Calculated properties

| Formula | Space group | System | Theory | Remark | Result |
|---|---|---|---|---|---|
| OsAl | Pm3̄m | carbon trapped by the aluminum vacancy, C with 4 Os and 1 Al neighbors | DFT-r2SCAN | not checked against measurements; the lone vacancy reconstructs, with one Os atom moved from its own site to a site of Al | vacancy trapping energy of interstitial carbon neglecting zero-point energy (positive when trapping is favorable) 0.72 eV; vacancy trapping energy of interstitial carbon with zero-point correction (positive when trapping is favorable) 0.74 eV |
| O_i near the a-SiO₂/a-InGaZnO₄ interface | - | on the a-SiO₂ side, 1.6 Å from interface 2, bonds: 2 O at charge +2, 2 Si at charge -2 | DFT-HSE06 | one site in one model | net spin moment, q = 0 0.00 μ_B; shortest bond length of the O atom, to O, charge state 0 1.433 angstrom; net atomic charge on the O atom from IAO population analysis, charge state 0 -0.47 e |
| N₂ adsorbate on OH/NH-terminated β-Si₃N₄(0001) (6.0 OH nm⁻², 6.0 NH nm⁻²) | - | molecular adsorption, coverage 0.67 nm⁻² | RPBE-D3//r2SCAN+rVV10 | not checked against measurements; the surface is metastable, as it has a lower form | adsorbate binding energy E_b (more negative = stronger binding) -0.15 eV |
| atomic Cl adlayer on Al/Ru-terminated RuAl(110) | - | surface cell area 1.01 nm² | RPBE//rev-vdW-DF2 | not checked against measurements; at best metastable in rev-vdW-DF2; a forced packing, past saturation; lies above a mixture of thinner and denser layers in rev-vdW-DF2 | average formation energy per adsorbed species at 12.8 per square nanometre, relative to Cl₂ in the gas phase -0.81 eV |
| TaN | P6̄m2 | helium trapped by the nitrogen vacancy, He with 2 N and 4 Ta neighbors | DFT-r2SCAN | - | QTAIM atomic charge q(He) -0.16 e; He Bader volume 3.7 Å^3 |
| hydroxylated monoclinic HfO2(-111), with 2.3 terminal OH and 2.3 bridging OH per nm² | - | Ti atom (bonded to 4 Cl, and to O of the surface) of intact adsorbed TiCl4, coverage 0.76 per nm² | r2SCAN ΔSCF on r2SCAN+rVV10 geometries | its lab check passed, but had no case like this; its calibration, in a metal, may not carry over; a bond of the surface opens; less sure, as electrons probably drifted into a level that the hole pulls down; less sure for a transition metal in a compound | Ti 2p3/2 BE (vs. E_vac of the adsorbate-free surface, one-point calibration to experiment) 463.06 eV |
| dissociative electron attachment to gas-phase CF₃OCF₃ producing CF₃O⁻ and CF₃ | - | parent molecule: bis(trifluoromethyl) ether | CCSD(T)//ωB97X-D3(BJ) | not checked against measurements | 0 K thermochemical threshold energy 0.10 eV |
| gas-phase negative ion formation via e⁻ + C₂H₅F → CH₃CHF + H⁻ | - | parent molecule: fluoroethane | r2SCAN-D4//ωB97X-D3(BJ) | not checked against measurements | 0 K thermochemical threshold energy 3.27 eV |
| gas-phase DEA reaction WF₅(NCO) + e⁻ → WF₄(NCO)⁻ + F | - | - | PBE0-D3(BJ)//ωB97X-D3(BJ) | not checked against measurements | 0 K thermochemical threshold energy 2.27 eV |
| reaction of HF with Si(CH₃)(NH₂)₂–NHSiH₃ (model compound for SiCN) that cleaves the Si–N linkage in aqueous solution | - | 3 additional explicit H₂O, etchant at 1 mol L⁻¹, associative reaction path | PBE0-D3(BJ)/SMD//B3LYP-D4 | this method missed its lab check; probably overstates the barrier, as another protonated group would leave first; ωB97M-V's Si-N barriers are far below those from measured etch rates | largest free energy barrier at 25 °C measured from the reactants or any preceding on- or off-pathway minimum 64.9 kJ mol⁻¹; per-bond log10 TST rate (rate in s⁻¹) for 1 M etchant at T = 25 °C 1.4 |
| additional O atom in a-Mo₂C | - | mean over cells, most stable site half filled in equilibrium with ideal triplet O2 gas | DFT-r2SCAN | not checked against measurements; a learned potential made the glass | decadic logarithm of the 25 °C gas pressure in bars -76.3; decadic logarithm of the 100 °C gas pressure in bars -59.0; decadic logarithm of the 400 °C gas pressure in bars -28.4 |
| gaseous GeCp2 | - | name: bis(cyclopentadienyl)germanium | B2GP-PLYP-D3(BJ)//ωB97X-D3(BJ) | not checked against measurements | vertical ionization energy 7.85 eV; IP_ad (cation is a complex of weakly interacting fragments) 7.31 eV; adiabatic electron affinity (anion optimises to a rearranged structure) 0.19 eV; VDE of the anion after isomerisation 1.25 eV |
| bimolecular gas-phase exchange Rh(CH₂CHCH₂)(CO)₂ + Al(CH₃)₃ → Rh(CH₃)(CO)₂ + Al(CH₂CHCH₂)(CH₃)₂ | - | - | r2SCAN-D4//ωB97X-D3(BJ) | not checked against measurements | enthalpy change from reactants to products at 298 K 149.9 kJ mol⁻¹ |
| unimolecular decomposition of Si(CF₃)F(g) to Si(CF₃)(g) and F(g) | - | - | ωB97M-V//ωB97X-D3(BJ) | not checked against measurements | dissociation energy at 0 K 6.33 eV |
| SiClN(C(CH3)(NCH3))(CH3) adsorbed on Si-terminated MnP-type RhSi(011) (axes b < a < c) | - | - | rev-vdW-DF2 | - | shortest interfacial N–Si bond, adsorbate N to surface Si 1.87 angstrom; shortest interfacial Si–Rh bond, adsorbate Si to surface Rh 2.30 angstrom; largest C-N bond length inside the adsorbate 1.47 angstrom; C–C bond length in the adsorbate 1.50 angstrom; r(N–Si) within the adsorbate 1.83 angstrom; r(Si–Cl) within the adsorbate 2.12 angstrom |
| amorphous In-Ga-Zn-O (In:Ga:Zn = 4:2:3) | - | Ga atom (bonded to 4 O; 2.79 Å from the defect) at interstitial H (charge +1; as a hydroxyl; nearest metals In at 2.6 Å, In at 2.6 Å, In at 2.7 Å, Ga at 2.8 Å and In at 3.0 Å) | HSE06 on r2SCAN geometries | such values missed their lab check; a learned potential made the glass | ⁷¹Ga quadrupolar coupling constant C_Q -5.0 MHz |
| Ir(111) with 5.9×10¹⁴ Cl/cm² on its terrace | - | etch step *IrCl2 + *Cl → IrCl3(g) (the Ir is an adatom, and takes Cl from the terrace), 1.02 nm² surface cell | transition-state theory on r2SCAN+rVV10 | not checked against measurements; the products lie above the transition state | log10(k [s⁻¹]) of the activated step at 25 °C 7.2; log10(k [s⁻¹]) of the activated step at 250 °C 9.4; log10(k [s⁻¹]) of the activated step at 600 °C 10.7 |
| CH₃* dissociation to CH₂* + H* on the IrAl(110) surface exposing both Al and Ir | - | - | RPBE//rev-vdW-DF2 | not checked against measurements | energy of reaction with all species adsorbed separately 0.08 eV |
| amorphous SiO2 with 4.1 OH per nm² | - | MoO2Cl2 adsorbed on a full inhibitor layer of CF3COOH (bound by CF3COOH + OH* → C2O2F3* + H2O; 3.4 per nm²), less one molecule per cell,, 1.45 nm² cell | r2SCAN+rVV10 | one patch of a glass that a learned potential made; the slab has a lower form | shortest adsorbate–surface Mo–O distance (Mo of the adsorbate, O of the surface) 2.95 angstrom; elevation of the precursor's Mo above the highest non-hydrogen atom of the undisturbed layer -1.6 angstrom; net charge of the adsorbed molecule by Bader charge analysis 0.01 e |
| the gas-phase dissociative electron attachment e⁻ + HfCl2(NH3) → HfCl(NH3)⁻ + Cl | - | - | B2GP-PLYP-D3(BJ)//ωB97X-D3(BJ) | not checked against measurements; a ground state's spin is unsure | 0 K thermochemical threshold energy 4.70 eV |
| O interstitial in 2:3:1 (In:Ga:Zn) amorphous In-Ga-Zn oxide | - | charge 0, as a peroxide ion, with O bonded to Ga at 1.89 Å, In at 2.37 Å, and O bonded to Ga at 1.94 Å, In at 2.20 Å | DFT-r2SCAN | a learned potential made the glass | distance between the two bonded oxygen atoms 1.480 angstrom; highest defect-mode frequency in the harmonic, fixed-host approximation 889 cm⁻¹; average net Bader charge on that O -0.71 e |
| reaction 2/3 Al(CH3)3(g) + MoI4(g) → Mo(s) + 2/3 AlI3(g) + 2 CH3I(g) | - | - | optB88-vdW//rev-vdW-DF2 | this method missed its lab check, putting depositions too far uphill | reaction energy without zero-point or thermal corrections -0.65 eV; Gibbs free energy of reaction at 200 °C and 1 bar partial pressure of each gas -1.04 eV; Gibbs free energy of reaction at 300 °C and 1 bar partial pressure of each gas -1.12 eV; Gibbs free energy of reaction at 400 °C and 1 bar partial pressure of each gas -1.20 eV |
| isolated Mo adatom on Co(0001) with 25% Bi in the top layer | - | - | transition-state theory on RPBE | not checked against measurements; the adatom is metastable, as it's lower once it enters or rearranges the surface; the added element's arrangement is assumed | k_hop per path along the easiest direction (T = 25 °C) 8.2 s⁻¹; k_hop per path along the easiest direction (T = 100 °C) 1600 s⁻¹; k_hop per path along the easiest direction (T = 250 °C) 680000 s⁻¹; k_hop per path along the easiest direction (T = 400 °C) 1.9e+07 s⁻¹ |
| reaction HCl* → Cl* + H* on Al-terminated θ-CuAl2(001) precovered with 5.5 Cl per nm² | - | surface cell area 1.46 nm² | harmonic transition-state theory on RPBE//rev-vdW-DF2 | - | base-10 logarithm of the per-site reverse rate constant in s⁻¹ at 300 °C and unit coverages 3.9 |